DFT results

β-CoGa, [001]–[110] shear strain: +2.25% by r2SCAN meta-GGA -> density of electronic states g(E) within roughly 0.2 eV on either side of the Fermi level 0.628 states/eV per atom, average electron speed at the Fermi level 2.620 10⁵ m/s, strain energy 2.244 meV per atom, shear stress σ_s 2.782 GPa